Simulation summary

r2SCAN-D4/SMD//B3LYP-D4 with no outer waters run on the aqueous conversion of [Sc(NH2O)(H2O)5]²⁺ (distorted pentagonal bipyramidal, singlet, ligand bound by 1 O on N and 1 amine N) to [Sc(NH2OH)(OH)(H2O)4]²⁺ (octahedral, singlet, ligand bound by 1 O on N, protonated at amine N), balanced by liquid water; ligand, in any protonation state: hydroxylamine (remark: not checked against measurements) finished: ΔG° at 25 °C = 17.4 kJ mol⁻¹
r2SCAN-D4/SMD//B3LYP-D4 with no outer waters run on aqueous conversion of [Hf(C2H2O3)(H2O)6]²⁺ (dodecahedral, singlet, ligand bound by 1 alcohol O and 1 carboxyl O) to [Hf(C2H3O3)(OH)(H2O)4]²⁺ (pentagonal bipyramidal, singlet, ligand bound by 1 alcohol OH and 1 carboxyl O, protonated at coordinated alcohol O), balanced by liquid water; ligand, in any protonation state: glycolate (remark: not checked against measurements) finished: ΔG° at 25 °C = 0.7 kJ mol⁻¹
r2SCAN-D4/SMD//B3LYP-D4 with no outer waters run on aqueous conversion of [Sn(C2H7NO)(OH)(H2O)]⁺ (distorted seesaw, singlet, ligand bound by 1 alcohol OH and 1 amine N, protonated at coordinated alcohol O) to [Sn(C2H7NO)(OH)]⁺ (trigonal pyramidal, singlet, ligand bound by 1 alcohol OH and 1 amine N, protonated at coordinated alcohol O), balanced by liquid water; ligand, in any protonation state: ethanolamine (remark: not checked against measurements) finished: ΔG° at 25 °C = 3.2 kJ mol⁻¹
r2SCAN-D4/SMD//B3LYP-D4 with no outer waters run on aqueous conversion of [Pb(C2H3N3)2(H2O)3]²⁺ (roughly square pyramidal, singlet, ligand bound by 2 ring N, protonated at ring N ×2) to [Pb(C2H3N3)2(H2O)]²⁺ (trigonal pyramidal, singlet, ligand bound by 2 ring N, protonated at ring N ×2), balanced by liquid water; ligand, in any protonation state: 1,2,4-triazole (remark: not checked against measurements) finished: ΔG° at 25 °C = 1.6 kJ mol⁻¹